Compound & Space group & Functional & Result & experimental value \\
\hline
Co$_2$O$_{10}$V$_3$ & C2/m, No. 12 & r2SCAN meta-GGA & cell volume per atom 9 Å³/atom & - \\
GdN$_4$O$_2$Ta$_3$ & Amm2, No. 38 & DFT (PBE) & cell volume per atom 14 Å³/atom & - \\
AlKTe$_2$ & P2$_1$/c, No. 14 & r²SCAN+rVV10 & cell volume per atom 34 Å³/atom & - \\
As2S3 & C2 & HSE06 hybrid DFT & computed smallest valence-to-conduction band separation at the same k-point 2.34 eV & As2S3 (phase not stated): smallest direct gap = 2.8 eV (single crystal, absorption) \\